| formula | symmetry | method | remark | result |
|---|---|---|---|---|
| Rb₂NaHoF₆ | I4/m | CAM-B3LYP | - | largest local spin magnetic moment μ_spin 3.927 μ_B |
| C₄F₆ | R3̄m | r2SCAN+D3(BJ) | doubtful: two programs disagree under rVV10 | V/N 14 A^3/atom |